Computed values

YLaO3 (C2/m, #12)
functional: MACE-MPA-0 (machine-learned potential)
ΔEf: -3.6 eV/atom

ordered InP0.5Sb0.5 (R-3m, #166)
functional: PBE
ΔEf: 0.0 eV/atom